Computed values

Compound	System	Theory	Remark	Principal ³⁵Cl hyperfine value (smallest in size) [MHz]	Principal ³⁵Cl hyperfine value (middle in size) [MHz]	Principal ³⁵Cl hyperfine value (largest in size) [MHz]
4H-carborundum	chlorine–carbon defect pair (Cl_C–C_Si), 4H polytype, charge +2, spin 1/2, on the hexagonal site of Si and the quasi-cubic site of C, about Cs symmetry, nucleus: Cl with 3 Si at 2.22 to 2.27 Å and 1 C at 2.53 Å, part of the defect, 2.53 Å from the atom with the most spin	DFT-HSE06	the isotropic part lacks core polarization; in a test radical the isotropic part was over 25% off the all-electron value	56.0	56.1	60.3